1. Pt2SSe3, sheet: PBEsol calculated E$_g$ 1.4 eV
2. orthorhombic Cd1 Hg1 Te2 [Ima2]: r2SCAN+rVV10 (remark: doubtful: the gap is so narrow that the bands may be crossed or inverted) calculated E$_g$ 0.1 eV
3. tetragonal O6 Pb1 Sn1 Ti2 [P4/mmm]: HSE06 calculated E$_g$ 2.3 eV
4. Ga2InBN4 [Pm]: r2SCAN calculated E$_g$ 1.7 eV
5. trigonal As1 Ga1 In1 Sb1 [P3m1], +3% [0001]/[1$\bar{1}$00] shear strain: HSEsol calculated E$_g$ 0.3 eV
6. trigonal S3 Se5 W4 [P3m1], +2% biaxial strain parallel to (0001), zero out-of-plane strain: HSE06@PBE calculated E$_g$ 1.0 eV
7. monoclinic Bi2 In3 Sb2 Tl1 [Cm]: PBEsol calculated E$_g$ 0.0 eV
8. rock-salt SrS [Fm-3m], +1% uniaxial strain along [001]: HSE03 calculated E$_g$ 3.2 eV; vs expt.: unstrained SrS (rock salt, Fm-3m): band gap = 4.3 eV (indirect)
9. GeSi3O8 [C2/m], -0.5% biaxial strain in the (001) plane: PBE calculated E$_g$ 3.8 eV
10. alpha-Zn$_3$P$_2$: r2SCAN calculated E$_g$ 0.7 eV; vs expt.: band gap = 1.5 eV (tetragonal, direct)
11. wurtzite AlP: HSE06 calculated E$_g$ 2.8 eV; vs expt.: AlP (F-43m): band gap = 2.45 eV (300 K)
12. La1 Te6 Y1, atomically thin sheet, +3% in-plane biaxial strain: rSCAN calculated E$_g$ 0.0 eV
13. tetragonal B1 Cd3 N3 [P4/mmm], -1% [100] uniaxial strain: rev-vdW-DF2 calculated E$_g$ 0.0 eV
14. GeSiN2O [Cm], +3% uniaxial strain along [010], other dimensions held: HSE06@PBE calculated E$_g$ 4.5 eV
15. YCd2InO5 [P63/mmc]: PBE0 calculated E$_g$ 3.1 eV
16. Ge2 S1 Se1, atomically thin sheet: PBE calculated E$_g$ 1.1 eV
17. CuPt-ordered InGaP$_2$, +3% isotropic strain within the (0001) plane: HSE06@PBE calculated E$_g$ 1.0 eV; vs expt.: unstrained Ga0.5In0.5P (CuPt-ordered, R3m): band gap = 1.85 eV (298 K, ordered alloy, smallest gap observed)
18. wurtzite GaAs: HSE06 calculated E$_g$ 1.5 eV; vs expt.: GaAs (F-43m): band gap = 1.4 eV (300 K)
19. rhombohedral Bi1 K1 O2 [R$\bar{3}$m], constrained to the RbBiO$_2$ lattice: PBE0@PBE calculated E$_g$ 2.6 eV
20. Mg3As2 [Pn-3m], on the lattice of Mg3P2: HSE06 calculated E$_g$ 1.5 eV; vs expt.: unstrained Mg3As2 (cubic, Ia-3): band gap = 2.6 eV
21. tetragonal O4 Ti1 W1 [I$\bar{4}$m2], -1% isotropic strain within the (001) plane: SCAN calculated E$_g$ 0.0 eV
22. rhombohedral Ag1 Cl2 Na1 [R3m]: revPBE calculated E$_g$ 2.3 eV
23. TaNbRu2 [I4/mmm]: PW91 calculated E$_g$ 0.0 eV
24. monoclinic Ge1 Hf1 O12 Si4 [C2]: HSE06 calculated E$_g$ 6.5 eV
25. tetragonal Br1 I1 Sn1 [P4/nmm]: PBE0 calculated E$_g$ 2.6 eV
26. monoclinic Al2 Ga1 In1 N4 [Pm], +4.5% [001]/[010] shear strain: HSE06@PBE calculated E$_g$ 2.7 eV
27. rhombohedral Al2 Bi1 O6 Sc1 [R32]: PBEsol calculated E$_g$ 2.3 eV
28. YRh3C [Pm-3m], +3% uniaxial strain along [111]: PBE0 calculated E$_g$ 0.0 eV
29. monoclinic Mg1 Te2 Zn1 [Cm]: r2SCAN calculated E$_g$ 2.1 eV
30. Br6 Pb1 Ti1, atomically thin sheet, uniaxial strain of +0.8% parallel to the shortest primitive vector: HSE06 calculated E$_g$ 2.4 eV
31. orthorhombic Mo1 N1 Ti1 [Imma]: r2SCAN calculated E$_g$ 0.0 eV
32. TaCr2MoCN3 [P3m1]: WC calculated E$_g$ 0.0 eV